Formula	Case	Theory	Work function Φ [eV]
CuPd3	(0001) thin film, about 9 Å thick, with Mn for the outermost Cu	GGA-PBEsol	5.1